Formula & Space group & Case & Functional & Result & measured \\
\hline
SrAl2S4 & I-4 & - & DFT-HSE06 & computed VBM–CBM gap 5.02 eV & - \\
orthorhombic IrRuSi & Pnma, orthorhombic & - & DFT-r2SCAN & mass per unit volume 13.45 g/cc; E_compound − E_competing phases 25 meV/atom; cohesive energy 6.53 eV atom⁻¹; electronic DOS g(E_F) 0.60 per eV per atom & - \\
LaYAl2O6 & P21/m & - & DFT-r2SCAN & formation energy from the elements -3.60 eV atom⁻¹ & - \\
TiNiGe & Pnma & - & BEEF-vdW & mass per unit volume 7.02 g/cc; electronic DOS g(E_F) 0.15 per eV per atom & density = 7.11 g/cm³ (NiTiSi type, 293 K, X-ray density, X-ray diffraction) \\
crystalline ZrN (B1) at N-richness level 0.5 & - & - & our DFT code (PBE, five facets) & percentage of {100} facets 98.2 %; averaged work function 2.40 eV; spread in work function 543 meV; average surface stress f 3.48 N/m & - \\
Al/MgS(2 ML)/InP(110) & - & - & DFT-PBEsol & ideal work of adhesion 1.23 J m-2; Schottky pinning parameter S 0.48 & - \\
orthorhombic BiCaLi & Pnma, orthorhombic & - & DFT-r2SCAN & V/N 26.0 A^3/atom & - \\
PaC & Fm-3m & - & DFT-PBE & V/N 16.4 A^3/atom & - \\
Al41Ga5In2N48 containing oxygen as an impurity & - & - & VASP (PBEsol, Makov-Payne) & depth of the thermodynamic transition level ε(+/−) -0.480 eV; optical ionization energy 0.888 eV & - \\
tetragonal ThGeS & I4/mmm, tetragonal & - & DFT-PBE & formation energy from the elements -1.42 eV atom⁻¹ & - \\
orthorhombic FeNa2O4 & Cmcm, orthorhombic & V_O[0] defect, O-rich & r²SCAN+U & formation energy 0.95 eV & - \\
(001) orthorhombic MgLiPO4 surface & Cmcm, orthorhombic & - & DFT-r2SCAN & surface energy 1.08 J m-2 & - \\
monoclinic CoUSb2 & C2/m, monoclinic & - & DFT-r2SCAN & computed VBM–CBM gap 0.00 eV & - \\
CaPb3 & Pm-3m & - & DFT-PBE & magnetic moment 0.00 μB/atom & - \\
(001) tetragonal CuZr2Sb3 surface & P-4m2, tetragonal & - & DFT-r2SCAN & surface energy 0.68 J m-2 & - \\
hexagonal Rh3YB2 & P6/mmm, hexagonal & - & DFT-r2SCAN & V/N 13.1 A^3/atom & - \\